Computed values

compound  space group  case  method  remark  result
Li5CuO4  C2/m  neutral Cu vacancy, 40-atom cell, from the pure elements  vdW-DF-cx  doubtful: it includes the strain energy of another functional's geometry  formation energy 5.36 eV
Ca1 Ir1 O4  C2/c, monoclinic  -  MACE-MPA-0 (machine-learned potential)  -  volume 14.3 Å³ per atom
lead cobalt tungstate  C2/m, monoclinic  iron-on-cobalt substitution, 1 out of 4  SOGGA  not the ground state  net spin moment of the cell 13 μB; largest spin moment on one atom 3.796 μB
Co3 Ni2 V1  C2/m, monoclinic  -  SevenNet-0 (machine-learned potential)  doubtful: it relaxed to a cell whose proportions differ from the given one's by over 8%  formation energy -0.12 eV per atom
P2 S4 Zr5  R-3m, rhombohedral  arsenic-on-phosphorus substitution, 1 out of 6  DFT-r2SCAN  -  density of states within about 0.4 eV of the Fermi level 0.346 states/eV per atom
In1 Mg1 Pt1  I4mm, tetragonal  -  rev-vdW-DF2  doubtful: it includes the strain energy of another functional's geometry  formation energy -0.52 eV per atom
Cr1 Ru1 Ta6  I4/mmm, tetragonal  (100) surface, 4.5 Å thick  DFT-PBEsol  -  density of states within about 0.2 eV of the Fermi level 1.397 states/eV per atom
B4P2AsSb  R3m  (11-20) surface, 8.4 Å film  PET-OMat-S (machine-learned potential)  -  surface energy 1.23 J/m²
Ge1 Hf3 N2  P63/mmc, hexagonal  neutral hafnium interstitial, supercell of 48 atoms  mBEEF  -  density of states within about 0.4 eV of the Fermi level 0.316 states/eV per atom
Au2 In1 La1  P63/mmc, hexagonal  -  BEEF-vdW  -  calculated band gap 0.00 eV
tantalum(V) oxide  Cmmm, orthorhombic  bismuth-on-tantalum substitution, 25% Bi substitution  DFT-HSE06  -  lattice constant a 3.886 Å; lattice constant b 13.20 Å; lattice constant c 3.874 Å; mean distance from the doped site to its 6 nearest neighbours 2.058 Å; change in volume per atom 3.367 %
Ga1 In2 Se3  C2/m, monoclinic  neutral vacancy on the gallium sublattice, 36-atom supercell, elemental reference states  r²SCAN+D3(BJ)-ATM  doubtful: it includes the strain energy of another functional's geometry  formation energy 3.40 eV